Simulation summary

scalar-relativistic ωB97M-V run on Ag–Os pair (neutral atoms, isolated), lowest electronic state found, head-on collision, vs. center-of-mass energy (remark: not checked against measurements; lacks spin-orbit coupling, which matters here) finished: internuclear separation at closest approach for E = 1 eV = 2.089 angstrom, internuclear separation at closest approach for E = 3 eV = 1.962 angstrom, internuclear separation at closest approach for E = 10 eV = 1.739 angstrom, internuclear separation at closest approach for E = 30 eV = 1.484 angstrom, internuclear separation at closest approach for E = 100 eV = 1.207 angstrom
r2SCAN+rVV10 run on otherwise H-covered 4H-SiC(0001) with bilayer steps, reaction SiCl4(g) → SiCl3* + Cl* (dissociative adsorption) at two neighbouring atoms of a step's edge (bare C and bare C), 2.62 nm² cell finished: ZPE(TS) − ZPE(adsorbed state) = 0.01 eV, ZPE correction to the transition state energy, referenced to the separated reactants = 0.02 eV, ΔZPE_ads before reaction = 0.01 eV, zero-point energy correction to the reaction energy from the separated reactants to the product = 0.05 eV